Simulation summary

ωB97X-D3(BJ) gives gaseous WO2(NEt2)2⁺ (doublet, cation of: bis(diethylamido)dioxotungsten) an oxygen–tungsten–oxygen angle of 112 °.